Computed values

Calculations on NbSi2 (niobium disilicide) in #151 with LDA yield a density of states N(E) averaged over approximately E_F ± 0.4 eV of 0.321 states/eV per atom.
With PBEsol, we obtain for the Cu_Ni defect in B20 nickel monosilicide in #198 (25% Cu) a density of states N(E) averaged over approximately E_F ± 0.4 eV of 0.426 states/eV per atom.
Calculations on Ti5Ge3 in P63/mcm with r2SCAN+rVV10 yield a density of states N(E) averaged over approximately E_F ± 0.4 eV of 0.667 states/eV per atom.
Calculations on a neutral B interstitial in ScZr2C3 in I4/mmm (30-atom cell) with LDA yield a density of states N(E) averaged over approximately E_F ± 0.4 eV of 0.235 states/eV per atom.
With PBE, we obtain for the C_i⁰ defect in Al2 Zn1 in #164 (24-atom cell) a density of states N(E) averaged over approximately E_F ± 0.4 eV of 0.323 states/eV per atom.
Calculations on the Vac_Co⁰ defect (site 3 of 3) in Al2 Co1 Ni1 in #44 (24-atom cell) with PBE yield a density of states N(E) averaged over approximately E_F ± 0.4 eV of 0.506 states/eV per atom, a DOS spin polarization near E_F of 0.35 % and a highest spin moment of any atom of 0.493 Bohr magnetons.
With PBE, we obtain for the Vac_Hf⁰ defect (site 1 of 4) in Hf4 N3 in #160 (28-atom cell) a density of states N(E) averaged over approximately E_F ± 0.4 eV of 0.387 states/eV per atom.
Calculations on the Vac_Ga⁰ defect (4-fold site) in C1 Ga4 in #166 (30-atom cell) with PBEsol yield a density of states N(E) averaged over approximately E_F ± 0.4 eV of 0.302 states/eV per atom.
With PBE, we obtain for HfZrCN in P4/mmm a density of states N(E) averaged over approximately E_F ± 0.4 eV of 0.228 states/eV per atom.
With vdW-DF2, we obtain for La substituting for Ba in Ba2CaIrO6 in Fm-3m (1 in 6) (remark: doubtful) a density of states N(E) averaged over approximately E_F ± 0.4 eV of 0.666 states/eV per atom.
Calculations on the Sn_As defect in Ag3AsO4 (silver orthoarsenate) in #218 (1 in 4) with PBEsol (remark: doubtful) yield a density of states N(E) averaged over approximately E_F ± 0.4 eV of 0.238 states/eV per atom.
Calculations on a neutral Ca vacancy in SrCaCu2O4 in P4/mmm (32-atom cell) with PBE+D3(BJ) yield a density of states N(E) averaged over approximately E_F ± 0.4 eV of 0.306 states/eV per atom.